ωB97X-D3(BJ) gives gaseous LaCp2(SiH3)⁻ (doublet, anion of: bis(cyclopentadienyl)(silyl)lanthanum) a shortest La-C distance (center to ligand) of 2.771 Å, a longest La-C distance (center to ligand) of 2.834 Å, a La-Si distance of 3.044 Å, a Cp-La-Cp angle of 128 degrees and a Cp-La-Si angle of 100 degrees.